First-principles data

r2SCAN run on PtCu3 (Pm-3m), uniaxial strain ε = +1.5% along [110] finished: density ρ = 12.75 g/cc, average nearest-neighbor distance = 2.601 Å, shortest center-to-vertex distance in the Cu coordination polyhedron = 2.601 Å, distance from Cu to its farthest first-shell neighbor = 2.645 Å, mean transverse strain ε_trans = -0.530 %
PBEsol run on PtNiCu3Al5 (P4mm) finished: density ρ = 7.446 g/cc, average nearest-neighbor distance = 2.543 Å, lattice parameter along the a axis = 2.958 Å, unit cell dimension c = 14.76 Å, mean bond length between the Pt site and its 8 nearest neighbours = 2.633 Å
r2SCAN run on MgPtGa (P-6m2) finished: density ρ = 9.828 g/cc, average nearest-neighbor distance = 2.647 Å, lattice parameter along the a axis = 4.348 Å, unit cell dimension c = 2.983 Å, minimum pair distance r_min around Pt sites = 2.511 Å
r2SCAN run on ordered SrIn0.5Ga1.5Ag2 (P-4m2) finished: density ρ = 6.823 g/cc, average nearest-neighbor distance = 2.805 Å, lattice parameter along the a axis = 4.514 Å, unit cell dimension c = 11.11 Å, mean bond length between the In site and its 4 nearest neighbours = 2.773 Å